Simulation summary

## B3 beryllium selenide
GFN1-xTB (tight binding) results
volume: 17.0 Å³ per atom

## BaCuSn3 (I4mm), -0.5% equibiaxial strain in (100)
optB88-vdW results
theoretical band gap: 0.00 eV

## GeO2 (Pna21)
DFT (r2SCAN) results
lowest optical phonon at the zone centre (negative if imaginary): 87.64 cm⁻¹

## HfZr2Au (P4/mmm)
hybrid DFT (HSE06) results
volume: 21.4 Å³ per atom

## SrMgS2O8 (R-3)
DFT (r2SCAN) results
volume: 11.7 Å³ per atom

## PbHg2ZnS4 (R3m)
hybrid DFT (HSE06) results
theoretical band gap: 1.34 eV

## Ta2HfSi3C6 (P3m1)
hybrid DFT (HSE06) results
theoretical band gap: 0.00 eV

## WMoPt2 (Pmmm)
optPBE-vdW results
volume: 15.7 Å³ per atom